Within ωB97X-D3(BJ), gaseous triazole (name: 1,2,4-triazole) is found to have a C–H bond length of 1.080 angstrom, a r_min(C–N bond) of 1.315 angstrom, a longest C–N bond distance of 1.363 angstrom, a N–H bond length of 1.006 angstrom and a d(N–N) of 1.348 angstrom.

gaseous (CF3)2C=CH2⁺ (doublet, cation of: hexafluoroisobutene) was studied in ωB97X-D3(BJ), where its C–H bond length equals 1.090 angstrom, its C-C bond length (min.) equals 1.397 angstrom, its length of the longest carbon–carbon bond equals 1.544 angstrom, its r_min(C–F bond) equals 1.311 angstrom and its longest C–F bond distance equals 1.333 angstrom.

Within ωB97X-D3(BJ), gaseous CF3C≡CH (name: 3,3,3-trifluoropropyne) is found to have a C–H bond length of 1.067 angstrom, a C-C bond length (min.) of 1.194 angstrom, a length of the longest carbon–carbon bond of 1.470 angstrom and a C–F bond length of 1.341 angstrom.

Within ωB97X-D3(BJ), gaseous CH2=CHCN (name: acrylonitrile) is found to have a C–H bond length of 1.084 angstrom, a C-C bond length (min.) of 1.328 angstrom, a length of the longest carbon–carbon bond of 1.438 angstrom and a C–N bond length of 1.150 angstrom.

gaseous OAc (name: the neutral radical of the acetato ligand) was studied in ωB97X-D3(BJ), where its C–H bond length equals 1.090 angstrom, its separation between the carbon atoms equals 1.491 angstrom and its C–O bond length equals 1.252 angstrom.

Within ωB97X-D3(BJ), gaseous CF3CF=CH2⁻ (doublet, anion of: 2,3,3,3-tetrafluoropropene) (remark: the ion is at best metastable) is found to have a C–H bond length of 1.087 angstrom, a C-C bond length (min.) of 1.411 angstrom, a length of the longest carbon–carbon bond of 1.465 angstrom, a r_min(C–F bond) of 1.358 angstrom and a longest C–F bond distance of 1.419 angstrom.

gaseous c-C3H6 (name: cyclopropane) was studied in ωB97X-D3(BJ), where its C–H bond length equals 1.083 angstrom and its d(C–C) equals 1.502 angstrom.

gaseous EtSH (name: ethanethiol) was studied in ωB97X-D3(BJ), where its C–H bond length equals 1.093 angstrom, its separation between the carbon atoms equals 1.522 angstrom, its C–S bond length equals 1.813 angstrom and its S–H bond length equals 1.339 angstrom.

Within ωB97X-D3(BJ), gaseous c-C2H4O⁺ (doublet, cation of: ethylene oxide) is found to have a C–H bond length of 1.091 angstrom, a separation between the carbon atoms of 1.460 angstrom and a C–O bond length of 1.463 angstrom.

Within ωB97X-D3(BJ), gaseous NHSiMe3⁻ (singlet, anion of: trimethylsilylaminyl radical) is found to have a C–H bond length of 1.105 angstrom, a r_min(Si–C bond) of 1.902 angstrom, a longest Si–C bond distance of 1.923 angstrom, a Si–N separation of 1.657 angstrom and a N–H bond length of 1.016 angstrom.

Within ωB97X-D3(BJ), gaseous BuPO3H2⁻ (doublet, anion of: butylphosphonic acid) (remark: more diffuse functions might bind the anion more; the ion is at best metastable) is found to have a C–H bond length of 1.103 angstrom, a d(C–C) of 1.529 angstrom, a C–P bond length of 1.804 angstrom, a r_min(P–O bond) of 1.471 angstrom, a longest P–O bond distance of 1.593 angstrom and an O–H bond length of 0.991 angstrom.

Within ωB97X-D3(BJ), gaseous CH3CCl3 (name: 1,1,1-trichloroethane) is found to have a C–H bond length of 1.090 angstrom, a separation between the carbon atoms of 1.515 angstrom and a C–Cl bond length of 1.772 angstrom.

gaseous CH2=C=O (name: ketene) was studied in ωB97X-D3(BJ), where its C–H bond length equals 1.080 angstrom, its separation between the carbon atoms equals 1.311 angstrom and its C–O bond length equals 1.158 angstrom.

Within r2SCAN, a Si dangling bond (backed by three Si, a model of the Pb1 centre) with added CH3 near the interface of SiO₂/Si(001) interface (z = 0.7 Å into Si, with z = 0 at interface 2) (remark: one site in one model; this method missed its lab check) is found to have a C-H bond length, charge state 0 of 1.088 angstrom, a harmonic C-H stretch wavenumber, charge state 0 of 3104 cm⁻¹, a fundamental C-H stretch frequency (anharmonic), charge state 0 of 2985 cm⁻¹, a harmonic C–D stretching frequency, charge state 0 of 2279 cm⁻¹ and an anharmonic ν(C-D), q = 0 of 2215 cm⁻¹.

Within ωB97X-D3(BJ), gaseous (CH2SiH2)2⁺ (doublet, cation of: 1,3-disilacyclobutane) is found to have a C–H bond length of 1.089 angstrom, a r_min(C–Si bond) of 1.856 angstrom, a longest C–Si bond distance of 2.035 angstrom and a Si–H bond length of 1.473 angstrom.

Within ωB97X-D3(BJ), gaseous styrene⁺ (doublet, cation of: styrene) is found to have a C–H bond length of 1.093 angstrom, a C-C bond length (min.) of 1.374 angstrom and a length of the longest carbon–carbon bond of 1.439 angstrom.

Within ωB97X-D3(BJ), gaseous MeSO3H⁺ (doublet, cation of: methanesulfonic acid) is found to have a C–H bond length of 1.093 angstrom, a C–S separation of 1.733 angstrom, a r_min(S–O bond) of 1.464 angstrom, a longest S–O bond distance of 1.529 angstrom and an O–H bond length of 0.980 angstrom.

gaseous nPrCOOH (name: butyric acid) was studied in ωB97X-D3(BJ), where its C–H bond length equals 1.102 angstrom, its C-C bond length (min.) equals 1.512 angstrom, its length of the longest carbon–carbon bond equals 1.528 angstrom, its r_min(C–O bond) equals 1.206 angstrom, its longest C–O bond distance equals 1.355 angstrom and its O–H bond length equals 0.971 angstrom.

gaseous benzotriazole was studied in ωB97X-D3(BJ), where its C–H bond length equals 1.093 angstrom, its C-C bond length (min.) equals 1.383 angstrom, its length of the longest carbon–carbon bond equals 1.421 angstrom, its r_min(C–N bond) equals 1.365 angstrom, its longest C–N bond distance equals 1.386 angstrom and its N–H bond length equals 1.006 angstrom.

Within ωB97X-D3(BJ), gaseous Me2S2⁺ (doublet, cation of: dimethyl disulfide) is found to have a C–H bond length of 1.090 angstrom, a C–S bond length of 1.800 angstrom and a separation between the sulfur atoms of 1.967 angstrom.

Within ωB97X-D3(BJ), gaseous OCH3⁻ (singlet, anion of: methoxy radical) is found to have a C–H bond length of 1.134 angstrom and a C–O separation of 1.340 angstrom.

Within ωB97X-D3(BJ), gaseous Si2H5(NiPr2)⁺ (doublet, cation of: (diisopropylamino)disilane) is found to have a C–H bond length of 1.100 angstrom, a d(C–C) of 1.534 angstrom, a r_min(C–N bond) of 1.462 angstrom, a longest C–N bond distance of 1.467 angstrom, a Si–N bond length of 1.816 angstrom and a r_min(Si–H bond) of 1.475 angstrom.

gaseous TMDSO (name: 1,1,3,3-tetramethyldisiloxane) was studied in ωB97X-D3(BJ), where its C–H bond length equals 1.102 angstrom, its r_min(Si–C bond) equals 1.860 angstrom, its longest Si–C bond distance equals 1.865 angstrom, its Si–H bond length equals 1.494 angstrom and its Si–O bond length equals 1.645 angstrom.

Within ωB97X-D3(BJ), gaseous OMCTS (name: octamethylcyclotetrasiloxane) is found to have a C–H bond length of 1.101 angstrom, a Si–C bond length of 1.858 angstrom and a Si–O bond length of 1.645 angstrom.

Within ωB97X-D3(BJ), gaseous CH3CHFCH3 (name: 2-fluoropropane) is found to have a C–H bond length of 1.093 angstrom, a d(C–C) of 1.515 angstrom and a C–F bond length of 1.405 angstrom.

a carbon dangling bond (three silicon neighbors) with added hydrogen near the interface between Al₂O₃ and the (0001) face of 4H-SiC (1.1 Å inside 4H-SiC from interface 2, Al₂O₃/4H-SiC on the (0001̄) C face) was studied in r2SCAN (remark: one site in one model; this method missed its lab check), where its C-H bond length, charge state 0 equals 1.090 angstrom, its harmonic C-H stretch wavenumber, charge state 0 equals 3101 cm⁻¹, its fundamental C-H stretch frequency (anharmonic), charge state 0 equals 2987 cm⁻¹, its harmonic C–D stretching frequency, charge state 0 equals 2277 cm⁻¹ and its anharmonic ν(C-D), q = 0 equals 2215 cm⁻¹.

Within ωB97X-D3(BJ), gaseous Cp⁺ (triplet, cation of: cyclopentadienyl radical) is found to have a C–H bond length of 1.082 angstrom and a d(C–C) of 1.419 angstrom.

Within ωB97X-D3(BJ), gaseous pyrrole⁺ (doublet, cation of: pyrrole) is found to have a C–H bond length of 1.082 angstrom, a C-C bond length (min.) of 1.367 angstrom, a length of the longest carbon–carbon bond of 1.430 angstrom, a N–C bond length of 1.356 angstrom and a N–H bond length of 1.011 angstrom.

gaseous tBuSH⁺ (doublet, cation of: tert-butanethiol) was studied in ωB97X-D3(BJ), where its C–H bond length equals 1.100 angstrom, its C-C bond length (min.) equals 1.532 angstrom, its length of the longest carbon–carbon bond equals 1.542 angstrom, its C–S bond length equals 1.808 angstrom and its S–H bond length equals 1.355 angstrom.

Within ωB97X-D3(BJ), gaseous HNiPr2⁺ (doublet, cation of: diisopropylamine) is found to have a C–H bond length of 1.100 angstrom, a C-C bond length (min.) of 1.526 angstrom, a length of the longest carbon–carbon bond of 1.547 angstrom, a C–N bond length of 1.446 angstrom and a N–H bond length of 1.022 angstrom.